With PBEsol, we obtain for Pb3HgSe4 (space group R-3m) (remark: doubtful: the gap is so narrow that the bands may be inverted) an electron effective mass of 0.18 electron masses.

Calculations on In5BN6 (space group No. 157) with r2SCAN yield an electron effective mass of 0.07 electron masses.

With r2SCAN, we obtain for Sc2O3 (space group R-3c) (at 4 GPa) an electron effective mass of 1.69 electron masses.

With PBE, we obtain for Al3SbAs2 (space group No. 156) an electron effective mass of 0.09 electron masses.

Calculations on ZrHf2Sr3O9 (space group No. 123) ((001) biaxial strain, ε = -3%) with PBEsol yield an electron effective mass of 0.46 electron masses.

With TPSS, we obtain for B6PSb5 (space group No. 156) (remark: doubtful) an electron effective mass of 0.36 electron masses.

With mBJ, we obtain for Mg2SnSiN4 (space group I-4) an electron effective mass of 0.33 electron masses.

Calculations on SnMgO2 (space group No. 129) with rev-vdW-DF2 yield an electron effective mass of 0.38 electron masses.

Calculations on cubic AlF3 ((001) biaxial strain, ε = -2%) with vdW-DF-cx yield an electron effective mass of 0.57 electron masses.

With PBE, we obtain for Rb2GeSe3 (space group No. 12) an electron effective mass of 0.96 electron masses.

Calculations on Ga2In2N3F3 (space group No. 146) with LDA yield an electron effective mass of 0.17 electron masses.

With LDA, we obtain for alpha-NaS (space group No. 189) (+3% axial strain in the [11-20] direction) an electron effective mass of 0.35 electron masses.